Task: estimate the HSE06+D3 result for HfS2 [R-3m, No. 166].
Answer: mean electron effective mass 0.54 electron masses

Task: estimate the DFT-r2SCAN result for a Ni_{Au} center in Au2In [I4/mmm, No. 139] (on 1 of 18 sublattice sites).
Answer: substitution energy 0.6 eV

Task: estimate the mBEEF result for RuRhPtAl3 [Amm2, No. 38] (remark: doubtful: it includes the strain energy of another functional's geometry).
Answer: formation energy -1.2 eV per atom

Task: estimate the DFT-r2SCAN result for a neutral C_{i} center in Hf6NbC7 [R-3m, No. 166] (42-atom supercell).
Answer: density of states within about 0.4 eV of the Fermi level 0.190 states/eV per atom

Q: What does DFT-r2SCAN give for a neutral V_{Cu} center (5-fold site) in Ca2Cu3ZnGe4 [P-4m2, No. 115] (30-atom supercell)?
A: The mean outward shift of the defect site's first shell of neighbours is -0.086 Å and the largest shift of a host atom is 0.110 Å.

Task: estimate the SCAN result for the (100) face of CaAl2Se4 [I422, No. 97] (t_film = 14.9 Å).
Answer: calculated smallest direct gap 3.302 eV

Task: estimate the AM05 result for a neutral V_{Te} center in AuAsTe [Pnma, No. 62] (24-atom cell, chemical potentials of the pure elements) (remark: doubtful: it includes the strain energy of another functional's geometry).
Answer: formation energy 1.4 eV

Q: What does PBEsol+DMFT give for D022 NbAl3?
A: The largest lasting moment of a d shell in the paramagnet is 0.055 μB and the largest instantaneous moment of a d shell is 1.700 μB.

Q: What does AM05 give for a neutral Ge vacancy (site 3 of 3) in SiGe [C2] (30-atom cell, Ge-rich) (remark: doubtful: it includes the strain energy of another functional's geometry)?
A: The formation energy is 3.1 eV.

Task: estimate the DFT-r2SCAN result for La6TiNbBi10 [P-31m, No. 162].
Answer: density of states within about 0.4 eV of the Fermi level 0.504 states/eV per atom and energy of mixing from La3TiBi5 and La3NbBi5 in the P63/mcm structure -2.078 meV/atom

Q: What does GAM give for Pb2TiSnO6 [P4/mmm]?
A: The shear modulus (Hill average) is 79.43 GPa, the Young's modulus (Hill average) is 202.2 GPa, the elastic constant C11 is 263.3 GPa, the elastic constant C12 is 85.94 GPa, the elastic constant C13 is 100.6 GPa and the elastic constant C33 is 235.9 GPa.

Q: What does DFT-PBEsol give for the (110) face of FrInO2 [I-42d, No. 122] (t_film = 20.2 Å)?
A: The electron affinity is 3.3 eV.

Experiment gives undoped HgTe (zincblende, F-43m) a band gap of 0.0 eV (298 K, zero-gap, direct).
Task: estimate the ωB97X result for a Sn_{Hg} center in zinc-blende HgTe (on 1 of 16 sublattice sites).
Answer: calculated widest gap near the Fermi level 3.956 eV and calculated gap between filled and empty levels 3.956 eV

Q: What does DFT-r2SCAN give for a neutral V_{N} center (next to 2 Ti and 4 W) in TiW3N4 [Imm2, No. 44] (32-atom cell, chemical potentials of the pure elements)?
A: The formation energy is 2.2 eV.

Q: What does SevenNet-0+D3(BJ) (machine-learned potential) give for MgOsO4 [Cmmm, No. 65]?
A: The volume is 11 Å³ per atom.

Task: estimate the DFT-PBEsol result for an Y_{Sc} center (site 2 of 2) in Sc6As5Te [C2/m, No. 12] (on 1 of 18 sublattice sites).
Answer: substitution energy -0.2 eV

Q: What does DD-RSH-CAM give for a neutral Mn_{Sr} center in Sr2MnS2F2 [P-4m2, No. 115] (28-atom supercell)?
A: The calculated widest gap near the Fermi level is 3.974 eV, the calculated gap between filled and empty levels is 3.974 eV, the net spin moment of the cell is 5 μB and the largest spin moment on one atom is 4.562 μB.

Task: estimate the DFT-PBEsol result for the (110) face of Fe8Ga [I4/mmm, No. 139] (t_film = 17.9 Å).
Answer: surface energy 3.0 J/m²

Task: estimate the rev-vdW-DF2 result for GeBi2Se4 [R3m].
Answer: mean electron effective mass 0.27 electron masses

Q: What does vdW-DF3-opt2 give for GeSeTe [Pmm2, No. 25]?
A: The density of states within about 0.2 eV of the Fermi level is 0.334 states/eV per atom and the mean Fermi velocity is 5.167 10⁵ m/s.

Task: estimate the DFT-PBEsol result for Y3ScAl4O12 [Pm].
Answer: hole mass (harmonic mean over directions) 1.082 m_e, shear modulus (Hill average) 117.7 GPa, Young's modulus (Hill average) 297.0 GPa, highest zone-centre vibration of the computed cell 718.3 cm⁻¹, energy of mixing from ScAlO3 and YAlO3 in the Pnma structure 11.67 meV/atom and Poisson's ratio (Hill average) 0.261

Task: estimate the r2SCAN+SOC result for a neutral He_{i} center in Hf2FeSi2 [C2/m, No. 12] (30-atom supercell).
Answer: density of states within about 0.4 eV of the Fermi level 0.488 states/eV per atom

Q: What does GW (G0W0@PBE) give for the (110) face of NaPbIrH6 [F-43m, No. 216] (t_film = 7.8 Å)?
A: The calculated band gap is 3.4 eV.

Q: What does DFT-HSE06 give for the (100) face of La3GeN [P4/mbm, No. 127] (t_film = 10.5 Å) (remark: doubtful: it includes the strain energy of another functional's geometry)?
A: The surface energy is 0.7 J/m².

Q: What does DFT-HSE06 give for the (101) face of Co2Pt3Cu [P4/mmm, No. 123] (t_film = 10.4 Å)?
A: The net magnetic moment is 0.9 μB per atom.

Task: estimate the MEAM (force field) result for the (101) face of TiV3 [P4/nmm, No. 129] (t_film = 8.7 Å).
Answer: surface energy 2.8 J/m²

Q: What does r2SCAN+rVV10 give for Nb2MoReSe8 [Pmm2, No. 25]?
A: The density of states within about 0.4 eV of the Fermi level is 0.518 states/eV per atom.

Task: estimate the DFT-PBEsol result for a neutral Ti_{Al} center (site 1 of 3) in TiCu2Al3 [Pm, No. 6] (24-atom supercell).
Answer: density of states within about 0.4 eV of the Fermi level 0.487 states/eV per atom

Task: estimate the DFT-r2SCAN result for the (11-20) face of CoPt2Ni [R-3m, No. 166] (t_film = 12.0 Å).
Answer: density of states within about 0.2 eV of the Fermi level 0.853 states/eV per atom, spin polarisation near the Fermi level -66.26 % and largest spin moment on one atom 2.224 μB

Task: estimate the PET-MAD-S 1.6 (machine-learned potential) result for a Sb_{Si} center (4-fold site) in Ca2MgCu4Si3 [P-4m2, No. 115] (on 1 of 12 sublattice sites).
Answer: substitution energy -0.5 eV

Task: estimate the vdW-DF-cx result for Al2SeS2 [Cc, No. 9] (remark: doubtful: it includes the strain energy of another functional's geometry).
Answer: formation energy -1.1 eV per atom

Q: What does r2SCAN+D3(BJ)-ATM give for a neutral Ag-on-I antisite in Ba2AgO6I [R-3] (40-atom cell, from the pure elements) (remark: doubtful)?
A: The formation energy is 4.7 eV.